r2SCAN meta-GGA run on amorphous Ga-Zn oxide (Ga:Zn = 5:1), O atom (bonded to 3 Ga; 3.86 Å from the defect) at an O vacancy (charge 0; the missing O was bonded to 3 Ga; nearest metals Ga at 1.4 Å, Ga at 1.6 Å, Ga at 2.0 Å, Ga at 2.8 Å and Zn at 3.1 Å) (remark: not checked against measurements; a learned potential made the glass; with the core hole its sign may differ) finished: ΔE_B(O 1s, initial state) with respect to the pristine-film O average = 0.97 eV, initial-state chemical shift of the O 1s XPS binding energy from the same atom's defect-free value = 0.22 eV
HSE06 hybrid DFT run on cubic yttria, Ge-N pair (Ge_Y–N_O), charge -1, spin 1/2, on the Y site with 6 O at a mean 2.28 Å, about C1 symmetry, nucleus: O with 3 Y at 2.19 to 2.20 Å, 2.9 Å from the atom with the most spin (remark: this charge is never the stable one) finished: ¹⁷O A_iso = -23.3 MHz, uniaxial hyperfine constant b of the oxygen-17 nucleus (A∥ = a + 2b) = -4.99 MHz, ¹⁷O C_Q = -0.58 MHz, η_Q = 0.76, spin-up minus spin-down electron count in the atom's Voronoi cell = 0.042 electrons, local s-channel spin population (PAW-sphere projection) = 0.003 electrons
transition-state theory on r2SCAN+rVV10 run on TiSi2O6 in the amorphous state, reaction Si-O + NH3 → Si-NH2 + H-O of one molecule with one Si-O bond, attack on the Si of one SiO4 unit, at a 1.61 Å bond selected for a low-lying product, leaving O shared by 1 Si and 1 Ti at an angle of 159° (remark: not checked against measurements; a learned potential made the glass; other bonds change too; the highest of 3 saddles; rough, as the saddle's unstable mode wasn't resolved; no tunnelling or back reaction) finished: log10(A/s⁻¹) at 25 °C (ZPE term included in A) = 14.5, log10(A/s⁻¹) at 400 °C (ZPE term included in A) = 13.5, log10(A/s⁻¹) at 900 °C (ZPE term included in A) = 13.2
DFT (PBEsol) run on Bi transport along the coincidence interface of Cu(111) with Ru(0001), 13:12 interface supercell, azimuthal rotation 16.1°, misfit strain of -2.7% and -2.7% taken up by Ru (remark: the same calculation in r2SCAN missed its lab check; an idealized interface) finished: E_seg relative to the most stable bulk Cu site (negative = bound) = -0.49 eV
rev-vdW-DF2 run on the reaction NH3* + Br* → NH2* + HBr* on Si-terminated HfSi(210) (axes b < c < a) (remark: a lower path, on which other bonds change too, may exist) finished: N-H bond length in the transition state (breaking bond) = 2.16 Å, TS H···Br distance (bond formation) = 1.45 Å, magnitude of the imaginary vibrational wavenumber at the saddle point, slab kept rigid = 349 1/cm, Bader charge on the adsorbate in the transition state (net) = -0.65 e, zero-point energy correction to the forward activation energy = -0.16 eV
HSE06 hybrid DFT run on Si vacancy near the interface of a SiO2 layer on 4H-SiC(1-100), site coordinated to 4 C in the 4H-SiC layer, at a distance of 3.7 Å from interface 1 (remark: one site in one model) finished: M_tot (spin) for charge state -1 = 3 Bohr magnetons, shortest C-C distance across the vacancy in charge state -1 = 3.34 Å, largest Hirshfeld atomic magnetic moment, on C, in charge state -1 = 0.51 Bohr magnetons
r2SCAN on r2SCAN+rVV10 geometries run on hydroxylated monoclinic HfO2(-111), with 2.3 terminal OH, 2.3 bridging OH and 2.3 H2O per nm², surface Hf atom (bonded to 6 O, and to O of the adsorbate; 2.0 Å below the adsorbate-free surface's top heavy atom) beside intact adsorbed MoO2Cl2, coverage 0.76 per nm² (remark: a bond of the surface opens) finished: Hf Bader charge (ground state) = 2.67 e, Bader charge on Hf in the core-hole state, including the charge of the hole = 2.82 e
r2SCAN ΔSCF run on zircon-type ZrSiO4, La-vacancy pair (La_Zr–v_O), charge -1, atom: O with 1 Si at 1.61 Å, 1 Zr at 2.17 Å and 1 La at 2.36 Å, 2.4 Å from the defect (remark: such values missed their lab check) finished: O 1s core-level shift relative to the perfect crystal = -0.65 eV, initial-state component of the oxygen 1s XPS chemical shift, referenced to the defect-free host = -0.71 eV, final-state term of the O 1s CLS (referenced to the defect-free bulk) = 0.06 eV
transition-state theory with Eckart tunneling on PW6B95-D3(BJ)//ωB97X-D3(BJ) run on the gas-phase protolysis NbClF4 + HCl → NbCl2F3 + HF (remark: the same calculation in ωB97M-V missed its lab check on rates) finished: log10 k at 100 °C (high-pressure limit, k in cm³ molecule⁻¹ s⁻¹) = -17.9, log10 k at 200 °C (high-pressure limit, k in cm³ molecule⁻¹ s⁻¹) = -16.9, log10 k at 300 °C (high-pressure limit, k in cm³ molecule⁻¹ s⁻¹) = -16.3, log10 k at 400 °C (high-pressure limit, k in cm³ molecule⁻¹ s⁻¹) = -15.8
DD-PBE0 run on interstitial H in amorphous In-Ga-Zn oxide (In:Ga:Zn = 1:4:1) (remark: a learned potential made the glass; the activation energy is too high, to judge by measurements) finished: standard deviation among samples of the long-range migration barrier measured from the deepest site, charge +1 = 0.11 eV
r2SCAN meta-GGA run on TiTaN2 in I41/amd, Cd on N's site, an ordered alloy (remark: not checked against measurements) finished: defect formation energy of dissolved Cd, chemical potentials set by bulk Cd and N2 = 9.94 eV
LAK on r2SCAN geometries run on amorphous In-Ga-Zn-O (In:Ga:Zn = 3:2:1), In atom (bonded to 6 O; 2.95 Å from the defect) at interstitial H (charge +1; as a hydroxyl; nearest metals Ga at 2.4 Å, In at 2.5 Å, In at 2.8 Å, In at 2.9 Å and In at 3.0 Å) (remark: such values missed their lab check, which had only other elements; a learned potential made the glass) finished: ¹¹⁵In C_Q = -307 MHz
r2SCAN+rVV10 run on H-terminated GaN(0001) apart from the reaction site, reaction H2O(g) + Cl* → OH* + HCl(g) (exchange with a surface group; the molecule's H atom bonds to the surface group's Cl atom, and the rest of the molecule stays on the surface) at a surface Ga atom, 3/4 ML H, with an H-terminated Ga neighbour, 1.05 nm² supercell finished: zero-point energy correction to the adsorption energy before reaction = 0.11 eV, zero-point vibrational energy (ZPVE) correction to the reaction energy between separated reactants and separated products = -0.07 eV
r2SCAN+rVV10 run on bare iridium (111) substrate, band of the bend of CH bonded to two C and Pt (mixed with the bend of CH bonded to two C and Ir; C-C stretch of CH bonded to two C and Pt; the 2nd highest in wavenumber of 4 such; one mode per cell) at the reacting site after the step Pt(MeCp)Me3 → Pt(MeCp)Me2* + Me*, simulation cell of 1.0 nm² (remark: not checked against measurements; other bonds also changed, which the equation doesn't show; the product may have lower forms) finished: IR intensity per cell with the field normal to the surface = 0.0 km/mol
PBEsol on HSE06 geometries run on tetragonal STO, Ru atom occupying a Ti lattice site, charge +2, spin 1, about C1 symmetry, nucleus: O with 1 Ru at 1.86 Å, 1 Ti at 2.16 Å and 2 Sr at 2.70 to 2.74 Å, 1.86 Å from the atom with the most spin, mean of 2 alike (remark: some of the distortion may be the host's own) finished: ¹⁷O A_iso = -1.29 MHz, uniaxial hyperfine constant b of the oxygen-17 nucleus (A∥ = a + 2b) = -9.68 MHz, ¹⁷O C_Q = 2.66 MHz, spin-up minus spin-down electron count in the atom's Voronoi cell = 0.112 electrons
LAK on r2SCAN geometries run on amorphous In-Ga-Zn oxide (In:Ga:Zn = 1:1:4), O atom (bonded to 1 In and 3 Zn; to 1 In and 2 Zn without the defect; 3.99 Å from the defect) at interstitial H (charge +1; as a hydroxyl; nearest metals Zn at 2.4 Å, Zn at 2.5 Å, Zn at 2.5 Å, Zn at 2.7 Å and In at 3.2 Å) (remark: such values missed their lab check; a learned potential made the glass) finished: nuclear quadrupole coupling constant C_Q of ¹⁷O = 1.46 MHz